Calculated properties

r²SCAN on r²SCAN+rVV10 geometries gives the adsorbed product of the step Ru(dmbd)(CO)3 → C9H9O3Ru* + H* (Ru(dmbd)(CO)3 dissociates at a C-H bond of one of the diene's methyls; dmbd = 2,3-dimethylbutadiene) on (2×2)-O/Ru(0001) (0.25 ML, hcp hollow) (adsorbed at an areal density of 0.99/nm²) (remark: the product may have lower forms) a work function with the adsorbate of 4.23 eV.